## C6H6I2N2O (P-1, triclinic)
r2SCAN+rVV10 results
ΔE_hull: 215 meV per atom
cohesive energy E_c: 4.62 eV atom⁻¹
calculated density: 2.83 g/cm^3
SOC-corrected formation energy: -0.173 eV atom⁻¹